cubic CoMn(110) in No. 221, d_slab = 7.9 Å; r2SCAN; DOS within ~0.2 eV of EF: 0.892 states/eV per atom; spin polarisation in the vicinity of the Fermi level: 43.87 %; maximum site-projected spin moment: 3.714 Bohr magnetons